DFT results

We ran DFT-PBEsol on CdSe [Fm-3m] (+2% biaxial strain in the (001) plane, other dimensions held) and found that its mean distance to the nearest neighbour is 2.814 Å, its shortest distance from Cd to its first shell of neighbours is 2.814 Å and its longest distance from Cd to its first shell of neighbours is 2.870 Å.
When β-Nb2C [P-31m, No. 162] is calculated with DFT (r2SCAN), the resistivity from phonons at 300 K (in the basal plane) is 42.58 μΩ cm, the resistivity from phonons at 300 K (along c) is 30.39 μΩ cm, the electron-phonon coupling constant λ is 0.337 and the electrons' mean free path at 300 K is 5.702 nm. When Nb2C (hcp, P63/mmc) is measured, the resistivity is 65 μΩ cm (298 K).